formula, system, method, remark, result
surface reaction CH3C(C)(CH3)NH2_ads → CH3C(C)CH3_ads + NH2_ads over Ru(0001), -, rev-vdW-DF2, this method missed its lab check, "ETS − EIS, with the adsorbed reactant as initial state 0.97 eV"
the reaction Ir(acac)(CO)* → Ir(CO)* + acac* on Ir(211), acac: acetylacetonate, optB88-vdW//rev-vdW-DF2, "the same calculation in rev-vdW-DF2 missed its lab check; the barrier may be too low, as DFT didn't follow the whole path", "ETS − EIS, with the adsorbed reactant as initial state 0.32 eV"
"surface reaction CH3CHCHC_ads → CH2CHCHC_ads + H_ads on TiN(100), N/Ti termination", -, RPBE//rev-vdW-DF2, -, "ETS − EIS, with the adsorbed reactant as initial state 1.31 eV"
reaction Mo((CH3)3CN)2(N(CH3)2)2* → Mo((CH3)3CN)(N(CH3)2)2* + (CH3)3CN* on Si-terminated tetragonal MoSi2(112), -, RPBE//rev-vdW-DF2, "only an estimate, as no saddle converged", "ETS − EIS, with the adsorbed reactant as initial state 1.93 eV; saddle-point energy with respect to the gaseous reactant 1.87 eV"
surface reaction CNH_ads → CN_ads + H_ads on single-crystal Mo(110), -, RPBE//rev-vdW-DF2, -, "ETS − EIS, with the adsorbed reactant as initial state 0.87 eV"
surface reaction CHOH_ads → CH_ads + OH_ads over Cu(111), -, optB88-vdW//rev-vdW-DF2, the same calculation in rev-vdW-DF2 missed its lab check, "ETS − EIS, with the adsorbed reactant as initial state 0.97 eV"
reaction TiCpCl2* → TiCpCl* + Cl* on Si-terminated C49-TiSi2(021) (axes a < c < b), -, rev-vdW-DF2, this method missed its lab check; the surface itself rearranges; a much lower path may exist, "ETS − EIS, with the adsorbed reactant as initial state 1.06 eV"
"H atom transfer from adsorbed CH2CN to the Si-terminated CoSi2(111) surface, leaving CHCN*", -, rev-vdW-DF2, this method missed its lab check, "ETS − EIS, with the adsorbed reactant as initial state 1.02 eV"
elementary step Al(CH3)2F* + * → Al(CH3)F* + CH3* on Al-terminated RuAl(100), -, optB88-vdW//rev-vdW-DF2, the same calculation in rev-vdW-DF2 missed its lab check; the saddle has no imaginary mode on a rigid slab, "ETS − EIS, with the adsorbed reactant as initial state 0.67 eV; saddle-point energy with respect to the gaseous reactant -1.26 eV"
AlH2(CH3)(ads) → AlH2(ads) + CH3(ads) on Al-terminated theta-CuAl2(001), -, rev-vdW-DF2, this method missed its lab check, "ETS − EIS, with the adsorbed reactant as initial state 0.50 eV; saddle-point energy with respect to the gaseous reactant -1.39 eV"
surface reaction CHC_ads → CH_ads + C_ads over Rh(211), -, RPBE//rev-vdW-DF2, -, "ETS − EIS, with the adsorbed reactant as initial state 1.49 eV"
*Mo(NH3)(PF3) → *Mo(PF3) + *NH3 on β-Mo2N(001) (Mo/N-terminated), -, rev-vdW-DF2, this method missed its lab check, "ETS − EIS, with the adsorbed reactant as initial state 0.43 eV"